DFT results

tetragonal LaSc2Mg3 in P4/mmm, #123 by PET-OMat-S (machine-learned potential) (remark: doubtful: it relaxed to a cell whose proportions differ from the given one's by over 8%) → formation energy from the elements -0.04 eV atom⁻¹
trigonal Ce2O2Se in P-3m1, #164 by HSE06 → formation energy from the elements -3.52 eV atom⁻¹
rhombohedral HgMnSe2 in R3m, #160 by TASK (remark: not the ground state) → net magnetic moment μ 1.25 μB per atom
trigonal ScIn2N3 in P3m1, #156, -1% biaxial strain parallel to (0001) by r2SCAN → elastic strain energy 2.963 meV per atom, avg. in-plane stress (+ = tension) -2.910 GPa
tetragonal Sc3ZrCu2 in P4/mmm, #123, +2.4% biaxial strain parallel to (001) by PET-OMat-S (machine-learned potential) (remark: without LO-TO splitting) → highest Γ-point phonon frequency 210 cm-1
orthorhombic MgOsO4 in Pnc2, #30 by PBEsol → average DOS within approximately ±0.4 eV of the Fermi level 0.545 states/eV per atom, Voigt–Reuss–Hill shear modulus 86.27 GPa, Young's modulus E in the Hill approximation 220.5 GPa, VRH Poisson's ratio 0.278, longitudinal sound speed in the polycrystalline material 6.217 km/s, polycrystalline transverse sound velocity 3.447 km/s
monoclinic FeCo2In3Ga in C2/m, #12 by PBEsol (remark: doubtful) → net magnetic moment μ 0.03 μB per atom
rhombohedral KIrSe2 in R3m, #160 by PBEsol → orientationally averaged effective hole mass (harmonic average) 0.921 m_e, Voigt–Reuss–Hill shear modulus 32.13 GPa, Young's modulus E in the Hill approximation 82.21 GPa, second-order elastic constant C11 136.1 GPa, second-order elastic constant C12 49.85 GPa
B2 TiCo in Pm-3m, +3% biaxial strain in the (110) plane by PBEsol (remark: without LO-TO splitting) → highest Γ-point phonon frequency 232 cm-1
monoclinic Sr5Te3SSe in Cm, #8 by SevenNet-0 (machine-learned potential) → volume per atom 34.7 Å³ per atom
Ni2InSn in P-6m2 by PBEsol → calculated E_gap 0.00 eV
triclinic Hg4C4PN7 in P1, #1 by r2SCAN+rVV10 → crystallographic density D_x 6.181 g/cm^3, mean nearest-neighbour (NN) spacing 1.468 angstrom, length of lattice vector a 5.361 angstrom, b-axis lattice constant 7.083 angstrom, unit-cell parameter c 7.186 angstrom, mean nearest-neighbour distance of N 1.225 angstrom